Calculated properties

Mg on Ga's site next to a vacancy of Ga in β-Ga2O3 (space group C2/m) (on the Ga site with 4 O neighbours at a mean 1.84 Å and the Ga site with 6 O neighbours at a mean 2.00 Å, net spin 1 μB at charge +1 and 2 μB at charge 0, in a metastable form at charge +1 and 0) was studied in DD-r2SCAN (remark: the same atoms are lower as another defect; may be a broken-symmetry spin state; one charge is never the lowest (negative U); the pair isn't bound at some charges; the carrier's state changes on the way, so the curve is extrapolated; from an extrapolated curve; such barriers missed their lab check, and real ones can be far lower), where its classical barrier for electron capture at charge state +1 (configuration-coordinate diagram) equals 1.06 eV.
Within DD-r2SCAN, Re on Ti's site in rutile TiO2 (space group P42/mnm) (net spin 2 μB at charge +1 and 3 μB at charge 0, in a metastable form at charge +1) (remark: the carrier changes its orbital on the way; depends on the cell's size; from an extrapolated curve; such barriers missed their lab check, and real ones can be far lower) is found to have a classical barrier for electron capture at charge state +1 (configuration-coordinate diagram) of 0.06 eV.
Within r2SCAN, Ta<sub>i</sub> in beta-trisilicon tetranitride (space group P6<sub>3</sub>/m, No. 176) (μ<sub>tot</sub>(q = 0) = 1 μB, μ<sub>tot</sub>(q = -1) = 0 μB, q = -1 in a metastable atomic configuration) (remark: one charge is never the lowest (negative U); such barriers missed their lab check, and real ones can be far lower) is found to have a classical barrier for electron capture at charge state 0 (configuration-coordinate diagram) of 0.00 eV and a nonradiative electron capture barrier in the Marcus approximation, charge state 0 before capture of 0.00 eV.
Au<sub>Zr</sub> in monoclinic zirconium oxide (space group P2<sub>1</sub>/c, No. 14) (spin magnetic moments of 0 and 1 μB in charge states -1 and -2, respectively) was studied in DD-r2SCAN (remark: the host also self-traps holes; such barriers missed their lab check, and real ones can be far lower), where its classical barrier for hole capture at charge state -2 (configuration-coordinate diagram) equals 1.21 eV and its Marcus-theory energy barrier to hole capture, initial charge -2 equals 0.91 eV.
Ru<sub>In</sub> in c-indium sesquioxide (6-fold O-coordinated In site, mean distance 2.18 Å, total magnetic moment 2 μB for q = +1 and 1 μB for q = 0) was studied in DD-r2SCAN (remark: the carrier changes its orbital on the way; a real capture probably passes through an excited state; such barriers missed their lab check, and real ones can be far lower), where its classical barrier for electron capture at charge state +1 (configuration-coordinate diagram) equals 0.01 eV and its nonradiative electron capture barrier in the Marcus approximation, charge state +1 before capture equals 0.01 eV.
Within DD-r2SCAN, the In<sub>Hf</sub>–H<sub>i</sub> center in monoclinic hafnium dioxide (μ<sub>tot</sub>(q = -1) = 1 μB, μ<sub>tot</sub>(q = -2) = 0 μB, q = -1 in a metastable atomic configuration) (remark: one charge is never the lowest (negative U); the pair isn't bound at some charges; the host also self-traps holes; such barriers missed their lab check, and real ones can be far lower) is found to have a classical barrier for hole capture at charge state -2 (configuration-coordinate diagram) of 0.77 eV and a Marcus-theory energy barrier to hole capture, initial charge -2 of 0.24 eV.
Re<sub>Al</sub> in alpha-aluminium oxide (space group R-3c, No. 167) (spin magnetic moments of 2 and 1 μB in charge states 0 and -1, respectively) was studied in r2SCAN (remark: a lower electronic state was found; the carrier changes its orbital on the way; from an extrapolated curve; such barriers missed their lab check, and real ones can be far lower), where its classical barrier for electron capture at charge state 0 (configuration-coordinate diagram) equals 0.13 eV.
The Ga<sub>Si</sub>–Ga<sub>Si</sub> center in elemental silicon (spin magnetic moments of 0 and 1 μB in charge states 0 and -1, respectively) was studied in DD-r2SCAN (remark: from an extrapolated curve; such barriers missed their lab check, and real ones can be far lower), where its classical barrier for electron capture at charge state 0 (configuration-coordinate diagram) equals 0.09 eV.